Computed values

Te (Pm-3m), (001) surface, 19.2 Å film by r²SCAN -> calculated Eg 0.00 eV [observed: bulk Te (P3121): band gap = 0.33 eV (298 K)]
Li2CdPd (Fm-3m) by PBEsol -> electronic density of states near the Fermi level (within about 0.4 eV) 0.322 states/eV per atom
Ti3CN2 (P-1), arsenic incorporated on the nitrogen sublattice (site 3 of 3), on 1 of 12 sublattice sites by r²SCAN (remark: doubtful: two programs disagree under PBEsol) -> substitution energy 5.32 eV
copper antimony disulphide(100) surface (Pmn21), 5.8 Å thick by PBEsol -> average nearest-neighbour interatomic distance 2.365 Å, film thickness measured between the outermost atomic centers 4.788 Å, minimum distance between any two atoms 2.185 Å